Calculated properties

Within DD-PBE0 on HSE06 geometries, N on O's site next to Si on In's site in bixbyite In2O3 in Ia-3 (charge +1, spin 1/2, on the In site with 6 O at a mean 2.19 Å, about C1 symmetry, nucleus: In with 5 O at 2.13 to 2.40 Å and 1 N at 2.14 Å, 2.14 Å from the atom with the most spin) (remark: this charge is never the stable one; the isotropic part lacks core polarization) is found to have a ¹¹⁵In isotropic hyperfine constant of -203 MHz and an axial component of the ¹¹⁵In hyperfine tensor, (A∥ − a_iso)/2 of -4.15 MHz.
A vacancy of Zn in InGaZnO4 in P2/m (Ga and Zn ordered in rows, charge -1, spin 1/2, about Cs symmetry, nucleus: In with 6 O at 2.14 to 2.21 Å, 3.98 Å from the atom with the most spin) was studied in PBEsol on HSE06 geometries (remark: this charge is never the stable one; the isotropic part lacks core polarization), where its ¹¹⁵In isotropic hyperfine constant equals -14.7 MHz and its axial component of the ¹¹⁵In hyperfine tensor, (A∥ − a_iso)/2 equals -0.17 MHz.